Simulation summary

Ba10CuZn4W5O30 (space group C2/m) by r²SCAN -> ΔH_f -2.7 eV per atom
manganese iron iodide (MnFeI4) (space group P-42c, #112) by r2SCAN+U+rVV10 -> ΔH_f -0.6 eV per atom
Fe6V12O35 (space group P1) by r2SCAN+U -> ΔH_f -2.2 eV per atom
intermetallic Mg2Zn7 (space group R-3m, #166) by r²SCAN -> ΔH_f -0.1 eV per atom
thallium cerium vanadium selenide (Tl3Ce3VSe8) (space group R-3m, #166) by r2SCAN+rVV10 -> ΔH_f -1.4 eV per atom
Rb2ZrCl2F4 (space group C2/m, #12) by r²SCAN -> ΔH_f -3.2 eV per atom
intermetallic Sc3Au2Al (space group P4/mmm, #123) by r²SCAN -> ΔH_f -0.7 eV per atom
lanthanum indium aluminum selenide (LaIn2AlSe6) (space group C2/c, #15) by r2SCAN+rVV10 -> ΔH_f -1.1 eV per atom
actinium cobalt rhodium oxide (Ac2CoRhO6) (space group P21/c, #14) by r2SCAN+U -> ΔH_f -2.5 eV per atom
Ca2AgZn (space group P4/mmm) by r²SCAN -> ΔH_f -0.2 eV per atom
Na3PmAc2Te6 (space group C2/m) by r2SCAN+rVV10 -> ΔH_f -1.6 eV per atom
CsTlPuO4 (space group Imma) by r²SCAN -> ΔH_f -2.1 eV per atom
Y3Ir5B2 (space group P4/mbm) by r²SCAN -> ΔH_f -0.8 eV per atom
sodium platinum oxide (Na2PtO3) (space group Fddd, #70) by r²SCAN -> ΔH_f -1.3 eV per atom
Sc3Pt4Al (space group P4/mmm) by r²SCAN -> ΔH_f -1.2 eV per atom
intermetallic Ba5Au2Zn5 (space group C2/m, #12) by r²SCAN -> ΔH_f -0.3 eV per atom